Simulation summary

DFT-LDA predicts that the Ta₂NbWC₂(11-20) surface in P3m1, #156 (6.2 Å thick layer) has an E_vac − E_F of 4.00 eV.

optB88-vdW gives the Z-phase NbCrN(110) surface (8.5 Å thick layer) an E_vac − E_F of 3.70 eV.

optPBE-vdW predicts that the L12 UPb₃(111) surface (10.9 Å thick layer) (remark: not the ground state; doubtful: the cell isn't fully relaxed) has an E_vac − E_F of 3.95 eV.

HSE06 hybrid DFT gives the Y₃Rh₂Au₃(10-10) surface in P-62m, #189 (18.5 Å thick layer) an E_vac − E_F of 3.34 eV.

GGA-PBEsol predicts that the (11-20) surface of TiPo in P63/mmc (3.7 Å film) has an E_vac − E_F of 3.83 eV.

HSE06 hybrid DFT predicts that the Sr₂Pd₂Ag(100) surface in P4/mbm, #127 (18.5 Å thick layer) has an E_vac − E_F of 2.38 eV.

GGA-PBEsol gives a tin atom occupying a vanadium lattice site in a sheet of VTe₄ (substitution level 1/4) an E_vac − E_F of 5.02 eV.

r2SCAN+SOC predicts that the LaAg₂Zn(11-20) surface in R-3m, #166 (6.9 Å thick layer) has an E_vac − E_F of 3.51 eV.